DFT results

| Formula | Case | Functional | Remark | Result |
|---|---|---|---|---|
| NiOCp adsorbed on Ni(111) | - | r2SCAN+rVV10//rev-vdW-DF2 | the same calculation in rev-vdW-DF2 missed its lab check | formation energy (against Ni(s), CH4(g), H2O(g) and H2(g)) 5.76 eV |
| process LaCl2(g) + e⁻ → LaCl(g) + Cl⁺(g) + 2e⁻ | - | CCSD(T)//ωB97X-D3(BJ) | not checked against measurements; a ground state's spin is unsure | thermochemical threshold energy at 0 K 18.02 eV |
| TS2 (Si–O bond cleavage, SiO2 model cluster Si(OSiH3)2F-OSiH3, aqueous HF + H3O⁺ etchant) | 3 further explicit waters, etchant at 1 mol/L, its parts already together, associative path; at this point: H transfer | ωB97M-V/SMD//B3LYP-D4 | - | Si-O Wiberg bond order (bond to the leaving group) 0.48; intrinsic atomic orbital charge on the central Si 1.95 e; intrinsic atomic orbital charge on the leaving O -0.93 e |
| the gas-phase reaction Cr(CO)5(NH3) → Cr(CO)5 + NH3 | - | a collision-limit estimate on CCSD(T)//PBE0-D3(BJ) | not checked against measurements; the program warned about an electronic state | log10 of an upper bound on the high-pressure rate constant in s⁻¹ (200 °C) 3.9; log10 of an upper bound on the high-pressure rate constant in s⁻¹ (300 °C) 6.3; log10 of an upper bound on the high-pressure rate constant in s⁻¹ (400 °C) 8.0 |